Simulation summary

the reaction SiClF* → SiF* + Cl* on Si/Ti-terminated Ti5Si3(0001) by RPBE//rev-vdW-DF2 (remark: the program warned about an electronic state; its magnetic state may differ from rev-vdW-DF2's; the barrier may be too low, as DFT didn't follow the whole path) -> activation barrier from the adsorbed reactant 0.37 eV
fragmentation of adsorbed Al(CH$_{3}$)BrCl into AlBrCl and CH$_{3}$ adspecies on Al-terminated Al$_{3}$Ta(110) by harmonic transition-state theory on r2SCAN+rVV10//rev-vdW-DF2 (remark: the same calculation in rev-vdW-DF2 missed its lab check on barriers; the saddle has no imaginary mode on a rigid slab) -> log10 of the forward rate constant in s⁻¹ (200 °C) 4.1, log10 of the forward rate constant in s⁻¹ (300 °C) 5.5, log10 of the forward rate constant in s⁻¹ (400 °C) 6.6, log10 of the backward rate constant in s⁻¹ (300 °C, per site at unit coverages) 11.0, log10 of the reaction probability per collision from the gas (300 °C) 0.0
thallium interstitial in amorphous InGaZnO$_{4}$, mean over cells' lowest sites by HSE06 on r2SCAN geometries (remark: not checked against measurements; a learned potential made the glass; charge or spin leaves the guest in some cells; an electronic state is unsure; a charge between them is left out, as it didn't stay on the guest) -> transition level above valence band (+3/+1) 1.54 eV
Mg$_{2}$Rh (I4/mmm), (110) top surface, current in that plane and perpendicular to [1-10], single crystal with fully diffuse surfaces by r2SCAN + a Boltzmann size-effect model (remark: not checked against measurements; its bulk resistivity comes from a calculation that missed its lab check) -> thin-film resistivity at 295 K (5 nm thick) 10.7 μΩ cm, thin-film resistivity at 295 K (10 nm thick) 8.16 μΩ cm, thin-film resistivity at 295 K (20 nm thick) 6.58 μΩ cm